First-principles data

NbMo3Se8 [Pmm2] / r2SCAN+D3(BJ) / E_f: -0.80 eV per atom
ZnSiN2 [P3m1] / DFT-PBE (remark: doubtful) / E_f: -0.41 eV per atom
W6IrPt [P4/mmm] / DFT-r2SCAN (remark: doubtful: it includes the strain energy of another functional's geometry) / E_f: 0.06 eV per atom
TiHfSe4 [P-6m2] / PET-OMat-S (machine-learned potential) (remark: doubtful: it includes the strain energy of another functional's geometry) / E_f: -1.04 eV per atom
Ga3AlAs4 [Cc] / PBE+D3(BJ) (remark: doubtful: it includes the strain energy of another functional's geometry) / E_f: -0.32 eV per atom
K2BiNbO6 [Pmm2] / LAK (remark: doubtful: it includes the strain energy of another functional's geometry) / E_f: -2.00 eV per atom
CuAu3 [Pm-3m] / DFT-PBEsol / E_f: -0.03 eV per atom [experimental value: CuAu3 (phase not stated): formation enthalpy = -16.1 kJ/mol (298 K)]
Au4CuIn2Sn [Pmm2] / DFT-r2SCAN / E_f: -0.09 eV per atom
Al3PAsSb [Cm] / DFT (LDA) (remark: doubtful: it includes the strain energy of another functional's geometry) / E_f: -0.38 eV per atom
Ga2S2Te [I4/mmm] / LAK (remark: doubtful: it includes the strain energy of another functional's geometry) / E_f: 0.07 eV per atom
MgBNi3 [Pm-3m] / revPBE / E_f: -0.26 eV per atom
KAgZrS3 [Cmcm] / DFT-PBE / E_f: -1.15 eV per atom